Computed values

InAl3P4 (P-43m), Sb on In's site, an ordered alloy by hybrid DFT (HSE06) -> shortest Sb–P separation, defect charge +2 2.50 Å, distance of the Sb atom from the lattice site, charge +2 0.01 Å, shortest Sb–P separation, defect charge +1 2.57 Å, distance of the Sb atom from the lattice site, charge +1 0.01 Å, shortest Sb–P separation, defect charge 0 2.64 Å, distance of the Sb atom from the lattice site, charge 0 0.01 Å